Calculated properties

1. cubic MnRu2As (Fm-3m), neutral point defect V(Ru), simulation box of 32 atoms: GGA-PBEsol density of states within about 0.4 eV of the Fermi energy 0.568 states/eV per atom, spin polarization near EF 75.23 %, total magnetization of the cell 29.77 μ_B, largest atomic spin magnetic moment 3.438 μ_B
2. tetragonal Sc4RhPd3 (P4/mmm), (110) face, 4.5 Å thick layer: HSE density of states within about 0.2 eV of the Fermi energy 0.582 states/eV per atom
3. tetragonal RhPt5Pd4 (P4/mmm), (110) face, 7.8 Å thick layer: r²SCAN E_vac − EF 5.3 eV
4. monoclinic Zn4SnGeO8 (C2/m), neutral point defect V(O) (next to 1 Sn and 3 Zn), simulation box of 28 atoms: LDA calculated widest gap in the density of states around EF 1.198 eV, calculated occupied-unoccupied gap 1.198 eV
5. tetragonal TaWMo (I4mm): GGA-PBEsol V/N 16 A^3/atom
6. Si8C2Sn5Ge (I-42m): PET-MAD-S 1.6 (machine-learned potential) (remark: doubtful: the cell and its end members may not have kept one structure) mixing enthalpy with respect to P-4m2 Si4CGe3 and P-4m2 Si4CSn3 14.91 meV/atom
7. rhombohedral Sr3Cr2O8 (R-3m): r²SCAN (remark: doubtful: differences from other cells or methods may come from unequal k-meshes, smearings or other settings) largest atomic spin magnetic moment 0.857 μ_B
8. rhombohedral AuCu5Sn6 (R-3): HSE density of states within about 0.4 eV of the Fermi energy 0.284 states/eV per atom